compound  symmetry  system  functional  remark  result
ordered Hg0.5Zn0.5S0.5Se0.5  P3m1  -  DFT (PBEsol)  -  lowest zone-centre optic mode frequency (negative when imaginary) 31.85 cm-1; κl,avg (300 K) 1.044 W/mK; κL (⊥ c, 300 K) 1.247 W/mK; c-axis lattice thermal conductivity at 300 K 0.639 W/mK; orientation-averaged phonon thermal conductivity at 300 K for isotopically pure material 1.056 W/mK
intermetallic CuAu2NiIn  P3m1  fixed CuAu2AgIn cell  r2SCAN meta-GGA  -  N(E) within ~0.2 eV of EF 0.588 states/eV per atom
Ag2Sn3  P-3m1  on the lattice of Ag2In3  HSE06 hybrid DFT  -  lowest zone-centre optic mode frequency (negative when imaginary) 39.64 cm-1
ordered TiPtS3.5Te0.5  Cm  -  r2SCAN meta-GGA  -  E_f -0.9 eV/atom
LaZn3  Pmmn  -  r2SCAN meta-GGA  -  crystal density 6.696 g/cc; mean nearest-neighbour (NN) spacing 2.742 Å; unit-cell parameter a 4.280 Å; lattice constant b 6.503 Å; lattice parameter c 5.971 Å; average first-shell bond length around the Zn site 2.887 Å
intermetallic CuSn2  Pnnm  -  DFT (PBEsol)  -  E_f 0.0 eV/atom
intermetallic CuNiBi2In8  I4/mmm  -  rVV10  doubtful: it includes the strain energy of another functional's geometry  E_f 0.0 eV/atom
intermetallic LaLu2Zn  P4mm  -  HSE06 hybrid DFT  -  elastic Debye temperature θD 198.4 K